First-principles data

Q: What does r2SCAN meta-GGA give for CrP4 in C2/c, no. 15?
A: The mean distance from Cr to its 6 nearest neighbours is 2.318 Å.

Q: What does r2SCAN meta-GGA give for W2Mo4NbCrC8 in Cm?
A: The mean distance from Cr to its 6 nearest neighbours is 2.168 Å and the mean distance from Nb to its 6 nearest neighbours is 2.221 Å.

Q: What does DFT (PBEsol) give for RbMn3Cr2S8 in C2/m, no. 12?
A: The mean distance from Cr to its 6 nearest neighbours is 2.364 Å and the mean distance from Mn to its 6 nearest neighbours is 2.331 Å.

Task: estimate the rVV10 result for CrCo3Te4Br4 in P1, no. 1.
Answer: mean distance from Cr to its 6 nearest neighbours 2.644 Å